Q: What does PET-OMat-S (machine-learned potential) give for the (11-20) surface of VNbN2 in P-6m2 (film thickness 5.7 Å)?
A: The surface formation energy is 2.11 J/m^2.

Q: What does PBEsol give for the (11-20) surface of La2SbBi in R-3m (film thickness 4.6 Å)?
A: The surface formation energy is 0.88 J/m^2.

Task: estimate the PBE+D3(BJ) result for the (11-20) surface of ordered AlP0.75As0.25 in R3m (film thickness 5.9 Å) (remark: doubtful: it includes the strain energy of another functional's geometry).
Answer: surface formation energy 1.13 J/m^2

Q: What does r2SCAN give for the (001) surface of IrSi in P213 (9.5 Å film) (remark: doubtful: it includes the strain energy of another functional's geometry)?
A: The surface formation energy is 1.40 J/m^2.

Task: estimate the MACE-MPA-0 (machine-learned potential) result for the (11-20) surface of ScInO3 in R3c (5.4 Å film).
Answer: surface formation energy 1.27 J/m^2

Q: What does SevenNet-0 (machine-learned potential) give for the (11-20) surface of rhombohedral LaOF (film thickness 6.0 Å)?
A: The surface formation energy is 0.81 J/m^2.

Q: What does r2SCAN give for the (110) surface of ordered Sc0.5Al0.5N in P4/mmm (film thickness 8.6 Å) (remark: doubtful: it includes the strain energy of another functional's geometry)?
A: The surface formation energy is 1.08 J/m^2.

Task: estimate the PET-OMAD-S (machine-learned potential) result for the (100) surface of TaTiGeSi3 in C2 (film thickness 4.3 Å).
Answer: surface formation energy 1.74 J/m^2

Task: estimate the PBEsol result for the (110) surface of ordered In0.5Ga0.5TlSe2 in P2/m (film thickness 10.2 Å).
Answer: surface formation energy 0.27 J/m^2

Task: estimate the MACE-MPA-0 (machine-learned potential) result for the (001) surface of LaNaO2 in I4_1/amd (film thickness 14.2 Å).
Answer: surface formation energy 0.51 J/m^2

Task: estimate the LDA result for the (11-20) surface of ordered InAs0.8Sb0.2 in R3m (film thickness 8.7 Å) (remark: doubtful: it includes the strain energy of another functional's geometry).
Answer: surface formation energy 0.57 J/m^2

Task: estimate the PBEsol+D3(BJ) result for the (100) surface of Ga3PAs2 in Pmn2_1 (film thickness 5.9 Å) (remark: doubtful: it includes the strain energy of another functional's geometry).
Answer: surface formation energy 1.08 J/m^2

Task: estimate the PBE result for the (100) surface of HfCo2Si2 in I4/mmm (film thickness 3.7 Å).
Answer: surface formation energy 2.42 J/m^2

Q: What does MACE-MPA-0 (machine-learned potential) give for the (110) surface of SiO2 in I-4 (film thickness 12.5 Å) (remark: doubtful)?
A: The surface formation energy is 1.57 J/m^2.
In experiments on SiO2 (phase not stated), the mean surface energy is 0.287 J/m² (surface free energy in vacuo).

Task: estimate the SevenNet-l3i5 (machine-learned potential) result for the (010) surface of W3Mo in Immm (8.9 Å film).
Answer: surface formation energy 2.95 J/m^2

Q: What does r2SCAN give for the (010) surface of mohite (SnCu2S3) (film thickness 11.6 Å)?
A: The surface formation energy is 0.51 J/m^2.